First-principles data

According to r2SCAN+U+rVV10, LiVI3 (space group R3c) has an energy of formation of -1.0 eV per atom.

According to r2SCAN+rVV10, WO₃ (space group Ibam) has an energy of formation of -2.3 eV per atom. As measured, WO3 (P21/c) has a formation enthalpy of -201.45 kcal/mol (298 K, yellow form).

At the r2SCAN level, K₆CuSi₂O₈ (space group P1̄) shows an energy of formation of -2.2 eV per atom.

According to r2SCAN+U, CrAs₂O₇ (space group P1̄) has an energy of formation of -1.5 eV per atom.

According to r2SCAN+U, RbCrHfF₇ (space group Cmcm) has an energy of formation of -3.5 eV per atom.

At the r2SCAN+rVV10 level, K₂Ti₅O₈N₂ (space group C2/m) shows an energy of formation of -2.8 eV per atom.

According to r2SCAN+rVV10, Al₃SbSe₄ (space group P2₁/m) has an energy of formation of -0.8 eV per atom.

At the r2SCAN+rVV10 level, CuGeSeI (space group P3m1) shows an energy of formation of -0.2 eV per atom.

At the r2SCAN level, ScBeCF (space group P3̄m1) shows an energy of formation of -1.8 eV per atom.

At the r2SCAN level, NbSiSe₄Br₄ (space group P1̄) shows an energy of formation of -0.8 eV per atom.

At the r2SCAN level, K₄Pb₃O₈ (space group R3̄m) shows an energy of formation of -1.2 eV per atom.

At the PBE level, La₂(CN₂)NCl (space group Cmmm) shows an energy of formation of -1.4 eV per atom.

At the r2SCAN+rVV10 level, NaInS₂ (space group P2/m) shows an energy of formation of -1.1 eV per atom.

At the r2SCAN level, NiRhZnGa (space group F4̄3m) shows an energy of formation of -0.5 eV per atom.

According to PBE, Ir₃Zn (space group Pm3̄m) has an energy of formation of 0.1 eV per atom.

At the r2SCAN+rVV10 level, ScPdP (space group F4̄3m) shows an energy of formation of -1.1 eV per atom.

At the r2SCAN+rVV10 level, PaUO₄Cl₂ (space group Cm) shows an energy of formation of -3.3 eV per atom.

According to PBE, antifluorite Ag2Te (space group Fm-3m) has an energy of formation of 0.0 eV per atom. Experimentally, Ag2Te (orthorhombic) has a formation enthalpy of -0.124 eV/atom (298 K).

According to r2SCAN, Ca₂MnOsO₆ (space group P2₁/c) has an energy of formation of -2.3 eV per atom.

According to r2SCAN+rVV10, K3CdTl12 (space group Fm-3) has an energy of formation of 0.0 eV per atom.

At the PBE level, Sr₃Sc₄O₉ (space group R3) shows an energy of formation of -3.2 eV per atom.

At the r2SCAN+U level, SmNiO₂(OH) (space group Pmc2₁) shows an energy of formation of -2.2 eV per atom.

According to r2SCAN, HfAl₄C₄ (space group P3̄m1) has an energy of formation of -0.4 eV per atom.

According to PBE, Mg₃Ti₂B₁₀ (space group P6/mmm) has an energy of formation of -0.5 eV per atom.

According to r2SCAN, Li2SrAg2 (space group I4/mmm) has an energy of formation of -0.1 eV per atom.

At the r2SCAN level, Be2B2O5 (space group Ccc2) shows an energy of formation of -2.7 eV per atom.

At the PBE level, LuScAu₂ (space group Fm3̄m) shows an energy of formation of -0.8 eV per atom.

At the r2SCAN+rVV10 level, Ac₂HfSe₄S (space group Pbam) shows an energy of formation of -2.1 eV per atom.

According to PBE, RbFeCl₃ (space group Amm2) has an energy of formation of -1.3 eV per atom.

According to r2SCAN+rVV10, RuReCl₆ (space group P3̄1m) has an energy of formation of -0.8 eV per atom.

According to PBE, Ca₅As₂Te (space group I4/mcm) has an energy of formation of -1.1 eV per atom.

According to r2SCAN, Na₂(NO₂)(NO₃) (space group P1) has an energy of formation of -0.9 eV per atom.